NiMnSe$_{2}$ (space group No. 164), V$_\text{Se}$ (q = 0) defect, 36-atom simulation cell by r2SCAN → density of states within about 0.4 eV of the Fermi level 0.537 states/eV per atom, spin polarisation near the Fermi level -20.52 %, net spin moment of the cell 57.41 μB, largest spin moment on one atom 4.548 μB
C$_{2}$N$_{2}$H$_{5}$Cl (space group No. 36), freestanding sheet, 1 monolayer by TASK → mean electron effective mass 3.26 electron masses
Al$_{2}$GaInO$_{6}$ (space group No. 160), Ge$_\text{Ga}$ defect, substitution level 1/4 by r2SCAN → substitution energy 2.74 eV
Mo$_{3}$TaS$_{7}$Se (space group No. 156), Cl$_\text{Se}$ defect, substitution level 1/4 by PET-OMAD-S (machine-learned potential) (remark: doubtful: it includes the strain energy of another functional's geometry) → substitution energy 0.30 eV
HfMnAs$_{2}$O$_{8}$ (space group No. 119), V$_\text{As}$ (q = 0) defect (site 1 of 2), 36-atom simulation cell by HSE06 (remark: not the ground state) → calculated widest gap near the Fermi level 1.431 eV, calculated gap between filled and empty levels 0.000 eV, net spin moment of the cell 10 μB, largest spin moment on one atom 4.021 μB
B19 TiAu (space group Pmma), (100) surface, 13.8 Å film by HSE12s (remark: doubtful: it includes the strain energy of another functional's geometry) → surface energy 1.53 J/m²
YB$_{4}$ (space group No. 127), Mo$_\text{Y}$ defect, substitution level 1/8 by r2SCAN → substitution energy 5.20 eV
Cu$_{2}$NiPt (space group No. 139), Co$_\text{Ni}$ defect, substitution level 1/8 by PBEsol (remark: doubtful) → spin polarisation near the Fermi level -16.27 %, net spin moment of the cell 3.453 μB
NiCoTaSi$_{3}$(11$\bar{2}$0) surface (space group No. 160), slab thickness = 7.7 Å by r2SCAN → density of states within about 0.2 eV of the Fermi level 0.353 states/eV per atom
Na2AgTlCl6 (space group R3), Cd substituting for Tl, 1 in 4 by AM05 (remark: doubtful) → net spin moment of the cell 0.002 μB, largest spin moment on one atom 0.000 μB
SiC (space group No. 136) by r2SCAN → elastic Debye temperature 1073 K [expt.: SiC (phase not stated): Debye temperature 1150 K (300 K)]
Cr$_{3}$W$_{2}$V (space group No. 123) by PBEsol+DMFT → largest lasting moment of a d shell in the paramagnet 0.141 μB, largest instantaneous moment of a d shell 1.891 μB, mass enhancement of the quasiparticles 1.195
Mn$_{2}$Sc$_{2}$CSi$_{2}$ (space group No. 139) by LDA → density of states within about 0.2 eV of the Fermi level 0.884 states/eV per atom, spin polarisation near the Fermi level 18.98 %, largest spin moment on one atom 2.185 μB
Pb$_{5}$GaSTe$_{5}$ (space group No. 1), distant pair by vdW-DF3-opt2 → calculated widest gap near the Fermi level 0.551 eV, calculated gap between filled and empty levels 0.551 eV
BaGa3Si (space group I4mm), neutral Ba interstitial, 45-atom cell by HSE06 → density of states within about 0.4 eV of the Fermi level 0.258 states/eV per atom
AlCu$_{2}$Pt$_{2}$ (space group No. 166), V$_\text{Cu}$ (q = 0) defect, 35-atom simulation cell by LDA → density of states within about 0.4 eV of the Fermi level 0.617 states/eV per atom
Sc3CoCu2 (space group Cmmm), (010) surface, 13.4 Å film by HSE06 (remark: doubtful: it includes the strain energy of another functional's geometry) → surface energy 1.26 J/m²
fergusonite NbYO$_{4}$ (space group No. 15), Si$_\text{Nb}$ defect, substitution level 1/4 by HSE06 (remark: doubtful: it includes the strain energy of another functional's geometry) → substitution energy 3.63 eV
Sc$_{2}$Sb(101) surface (space group No. 129), slab thickness = 3.7 Å by SOGGA → density of states within about 0.2 eV of the Fermi level 2.142 states/eV per atom
Ca$_{3}$STe$_{2}$(10$\bar{1}$0) surface (space group No. 194), slab thickness = 11.0 Å by LDA (remark: doubtful: the cells may differ in a second way, such as a distortion that only some of them made, so their differences needn't come from the stated change) → electron affinity 3.91 eV
SnAt$_{2}$ (space group No. 186), freestanding sheet, 3-layer by r2SCAN+rVV10 → ionization potential 5.39 eV
CaLa5Au6 (space group Immm), (001) surface, 15.7 Å film by HSE06 → calculated band gap 0.00 eV
Cd$_{3}$STe$_{2}$(11$\bar{2}$0) surface (space group No. 156), slab thickness = 6.6 Å by r2SCAN+D3(BJ)-ATM → surface energy 0.37 J/m²
SnSi$_{5}$ (space group No. 156), Si$_\text{Sn}$ (q = 0) defect (site 1 of 2), Sn-rich limit, 36-atom supercell by HSE06 (remark: doubtful: it includes the strain energy of another functional's geometry) → formation energy -0.84 eV